First-principles data

| crystal | symmetry | functional | remark | result | experiment |
|---|---|---|---|---|---|
| NaNi4Cd8 | I4/mmm | r2SCAN meta-GGA | - | crystal density 8.32 g/cm3; E_hull (compound itself excluded from the hull) 35 meV/atom; crystal binding energy relative to isolated atoms 2.20 eV per atom; DOS at the Fermi level 0.41 per eV per atom | - |
| film of Li3As(0001) (P63/mmc) on MoSe2(0001) (P63/mmc) | - | r2SCAN+rVV10 | - | interfacial work of separation 0.399 J/m²; minimum atom–atom distance between film and substrate 2.58 Å; interfacial dipole -1.12 eV | - |
| Cd(0001) (P63/mmc)/AgGaS2(103) (I-42d) contact | - | r2SCAN+rVV10 with HSE06 band edges | this method failed a lab check: a barrier's change between two metals on one substrate | Schottky barrier to the conduction band 1.11 eV; Schottky barrier to the valence band 1.16 eV | - |
| film of MoO3(100) (Pnma) on AuBr(001) (P42/ncm) | - | r2SCAN+rVV10 with HSE06 band edges | - | VBO (MoO3 − AuBr) -2.00 eV; CBO (MoO3 − AuBr) -1.30 eV | - |
| film of RuSi(100) (P213) on MgWO4(010) (P2/c) | - | r2SCAN+rVV10 with HSE06 band edges | - | VBO (RuSi − MgWO4) 3.59 eV; CBO (RuSi − MgWO4) -0.526 eV | - |
| film of TiRu(111) (Pm-3m) on BaMg2Bi2(0001) (P-3m1) | - | r2SCAN+rVV10 | - | minimum atom–atom distance between film and substrate 2.57 Å; interfacial dipole 0.764 eV | - |
| Ge/GaSb0.3125P0.6875 (substrate: Ge(110)) | - | HSE06 + spin-orbit coupling | - | VBO (Ge − GaSb0.3125P0.6875) 0.416 eV; computed bandgap of Ge 0.716 eV; computed bandgap of GaSb0.3125P0.6875 1.48 eV | - |
| film of Ca(111) (Fm-3m) on La2O2S(0001) (P-3m1), lattice match 2 | - | r2SCAN+rVV10 | - | minimum atom–atom distance between film and substrate 2.28 Å; interfacial dipole 1.14 eV | - |
| film of Ta(100) (Im-3m) on BaSe(100) (Fm-3m) | - | r2SCAN+rVV10 | - | minimum atom–atom distance between film and substrate 2.80 Å; interfacial dipole 1.50 eV | - |
| film of TlInSe2(211) (I4/mcm) on ZnTe(100) (F-43m) | - | r2SCAN+rVV10 with HSE06 band edges | - | VBO (TlInSe2 − ZnTe) -0.557 eV; CBO (TlInSe2 − ZnTe) -1.64 eV | - |
| film of YAlO3(100) (Pnma) on MgTiO3(10-14) (R-3) | - | r2SCAN+rVV10 with HSE06 band edges | - | VBO (YAlO3 − MgTiO3) 0.585 eV; CBO (YAlO3 − MgTiO3) 2.67 eV | - |
| PbTiO3/Ba0.5Sr0.5TiO3 on K0.5Na0.5TaO3(001) | - | a dielectric-dependent hybrid + spin-orbit coupling | this method failed a lab check: barrier for electrons | CBO (Ba0.5Sr0.5TiO3 − PbTiO3) 0.0178 eV | - |
| PbBi2Te4 on PtO2 | - | r2SCAN+rVV10 | - | interlayer binding energy per unit area 15.0 meV Å⁻²; interlayer distance 3.09 Å; interfacial dipole -0.332 eV | - |
| I4/mcm CoSn2(101) on Pnnm PtO2(110) | - | r2SCAN+rVV10 | - | minimum atom–atom distance between film and substrate 1.90 Å; interfacial dipole -2.88 eV | - |
| film of Th3N4(0001) (R-3m) on Si(111) (Fd-3m) | - | r2SCAN+rVV10 | - | interfacial work of separation 2.67 J/m²; minimum atom–atom distance between film and substrate 1.75 Å; interfacial dipole -0.928 eV | - |
| Ni2N | P4/mmm | r2SCAN meta-GGA | - | net magnetic moment μ 0.00 μ_B/atom | - |
| film of BaTe2(112) (I4/mcm) on Nd2O2Te(101) (I4/mmm) | - | r2SCAN+rVV10 | - | interfacial work of separation 0.912 J/m²; minimum atom–atom distance between film and substrate 2.70 Å; interfacial dipole 1.44 eV | - |
| film of Ta2O5(100) (C2/c) on CaMgC2O6(10-11) (R-3) | - | r2SCAN+rVV10 with HSE06 band edges | - | VBO (Ta2O5 − CaMgC2O6) -0.0946 eV; CBO (Ta2O5 − CaMgC2O6) -2.61 eV | - |
| film of TiS2(0001) (P-3m1) on Ge(111) (Fd-3m) | - | r2SCAN+rVV10 with HSE06 band edges | - | VBO (TiS2 − Ge) -0.138 eV; CBO (TiS2 − Ge) -0.194 eV | - |
| alpha-germanium monotelluride | R3m | r2SCAN+D4 | - | formation energy per atom -0.04 eV per atom | formation enthalpy -7.8 kcal/mol (298 K) |
| film of RbO(011) (Immm) on ZnSiN2(100) (Pna21), lattice match 2 | - | r2SCAN+rVV10 with HSE06 band edges | - | VBO (RbO − ZnSiN2) 2.40 eV; CBO (RbO − ZnSiN2) 1.02 eV | - |
| ScSi contact on Ga2AsP(001) | - | r2SCAN meta-GGA | - | interface energy 0.204 J/m² | - |
| ZrPtGe(001) (Pnma)/KErTe2(0001) (R-3m) contact | - | r2SCAN+rVV10 with HSE06 band edges | this method failed a lab check: a barrier's change between two metals on one substrate; 4f levels left out | Schottky barrier to the conduction band 1.82 eV; Schottky barrier to the valence band -0.176 eV | - |
| film of SrMg2Sb2(10-11) (P-3m1) on CaTiO3(001) (Pnma) | - | r2SCAN+rVV10 with HSE06 band edges | - | VBO (SrMg2Sb2 − CaTiO3) 3.79 eV; CBO (SrMg2Sb2 − CaTiO3) 1.16 eV | - |